{"formula": "Fe2Al2Sb2O9", "sg": "Pbam", "xc": "r2SCAN+U", "K0 [GPa]": 111}
{"formula": "TaV5C4", "sg": "C2/m", "xc": "r2SCAN", "K0 [GPa]": 244}
{"formula": "IrMoO4", "sg": "Cmmm", "xc": "r2SCAN+U", "K0 [GPa]": 264}
{"formula": "Li2Ni5TiO8", "sg": "Immm", "xc": "r2SCAN", "K0 [GPa]": 173}